Calculated properties

Compound	Functional	Formation energy [eV/atom]	lab value
monoclinic CrS	BEEF-vdW	-0.59	formation enthalpy = -155.6 kJ/mol (monoclinic, 298 K)